Calculations on Pd₂Ga₂Al [P3̄m1] with PET-OMat-S (machine-learned potential) yield an average volume per atom of 16.7 Å3/atom.
With DFT-HSE06, we obtain for neutral antisite Ru on the Al sublattice (next to 6 Al, 2 Cu and 6 Ru) in NbRu₄CuAl₄ [Amm2] (40-atom cell, μi = μi(pure element)) (remark: doubtful: it includes the strain energy of another functional's geometry) a formation enthalpy of 2.57 eV.
With DFT (LDA), we obtain for Zr₃Co₃Zn₂Hg [Amm2] (remark: doubtful: it includes the strain energy of another functional's geometry) an alloy formation enthalpy from the P6̄2m parent compounds ZrCoZn and ZrCoHg of -6.721 meV atom⁻¹.
Calculations on Nb₆Mn₇ (101̄1) [R3̄m] (d_slab = 4.1 Å) with PET-OMat-S (machine-learned potential) yield a surface formation energy of 2.73 J/m2.